Simulation summary

Ag2FeNi3O8 in R-3m, rhombohedral by MACE-MPA-0 (machine-learned potential) -> bulk modulus 135 GPa
Ca2TiSnO6 in R3, rhombohedral by rigid-ion Morse (force field) -> bulk modulus 143 GPa
AlInS3 in R3c, rhombohedral by DFT-PBEsol -> bulk modulus 88 GPa
YScInN3 in I4mm, tetragonal by DFT-PBEsol -> bulk modulus 178 GPa
β-HgS in F-43m by PET-MAD-S 1.6 (machine-learned potential) -> bulk modulus 54 GPa; vs expt.: HgS (cinnabar): bulk modulus = 19.4 GPa (isothermal, powder XRD)
Si7C in P-43m, cubic by MACE-MPA-0 (machine-learned potential) -> bulk modulus 81 GPa
MgIn2TiN4 in P-6m2 by DFT-PBEsol -> bulk modulus 153 GPa
ordered ZnSe0.5S0.25Te0.25 in Pm, monoclinic by PET-MAD-S 1.6 (machine-learned potential) -> bulk modulus 59 GPa
CoNiB2 in Pmn2_1, orthorhombic by MACE-MPA-0 (machine-learned potential) -> bulk modulus 264 GPa
BiSbSeTe2 in R3m, rhombohedral by PBE+D3(BJ) -> bulk modulus 41 GPa
ordered In0.5Ga0.5As0.875P0.125 in Pm, monoclinic by PET-OMAD-S+D3(BJ) (machine-learned potential) -> bulk modulus 64 GPa
BaSr2PbO in P4/mmm, tetragonal by PBE+D3(BJ) -> bulk modulus 41 GPa
Ge5C3 in P-43m, cubic by PET-OMat-S (machine-learned potential) -> bulk modulus 125 GPa
CoNiGeSi in P21 by PET-OMat-S (machine-learned potential) -> bulk modulus 173 GPa
ordered Ta1.5Nb1.5C2N in Pm, monoclinic by MACE-MPA-0 (machine-learned potential) -> bulk modulus 268 GPa
ordered Mg0.2Hg0.6Zn0.2Te in Imm2, orthorhombic by PET-OMat-S (machine-learned potential) -> bulk modulus 35 GPa